Simulation summary

We ran PBE on the (11-20) surface of ZnSiN2 (space group R3m) (6.2 Å film) and found that its conduction band minimum below the vacuum level is 4.2 eV.